We ran DD-RSH-CAM on Rb2AcYTe3S (Pm) and found that its calculated band gap E_g is 2.80 eV. We ran DD-r²SCANH on ordered Mg0.4Cd0.6Se (R-3m) and found that its calculated band gap E_g is 1.49 eV. When Cu2PbTe3 (Imm2) is calculated with DFT-PBEsol, the calculated band gap E_g is 0.00 eV. We ran evGW@r²SCAN on Mg2ZnO3 (P-6m2) ((0001) plane strained biaxially by -1%) and found that its calculated band gap E_g is 5.11 eV.